Calculated properties

* BaCaCuAl [R3m], neutral Al vacancy defect, 28-site supercell: GGA-PBEsol electronic density of states near the Fermi level (within about 0.4 eV) 0.912 states/eV per atom
* Co₇NiCu₄ [P3m1], Pt incorporated on the Co sublattice (site 5 of 7), doped with 3.57% platinum: r²SCAN electronic density of states near the Fermi level (within about 0.4 eV) 0.674 states/eV per atom, spin polarization near the Fermi level -57.64 %, total spin moment m_s of the cell 48.29 μ_B, maximum site-projected spin moment 1.838 μ_B